Calculated properties

GdFeSi [P4/nmm]; PBEsol; N(E) within ~0.4 eV of EF: 0.917 states/eV per atom; spin polarization P close to the Fermi level: -5.25 %; maximum site-projected spin moment: 6.863 Bohr magnetons
C1 In2 La6 O1 [Fm-3m], point defect Zn_{In}, 1/8 substitution; HSE06; N(E) within ~0.4 eV of EF: 0.450 states/eV per atom
Ag1 Ba1 Ga6 [P4/mmm]; PBEsol (remark: doubtful: the average over energy may be far from the value at the Fermi level itself, and can even change the other way); N(E) within ~0.4 eV of EF: 0.308 states/eV per atom
Ag5 Pd2 [C2/m], point defect Pb_{Ag} (site 1 of 3), 1/20 substitution; PBEsol; N(E) within ~0.4 eV of EF: 0.308 states/eV per atom
B2 VRu, point defect Cu_{V}, 1/16 substitution; PBEsol; N(E) within ~0.4 eV of EF: 1.291 states/eV per atom
Ba1 Pt1 Sr1 Zn1 [R3m], point defect Ba_{Sr}^{×}, 28-atom supercell; LDA; N(E) within ~0.4 eV of EF: 0.604 states/eV per atom
ordered Hf0.75Zr0.25Se0.75Te1.25 [P3m1], point defect V_{Se}^{×} (site 1 of 3), 48-atom supercell; HSEsol; N(E) within ~0.4 eV of EF: 0.190 states/eV per atom
La2Cu2O5 [Pbam]; vdW-DF3-opt2; N(E) within ~0.4 eV of EF: 0.242 states/eV per atom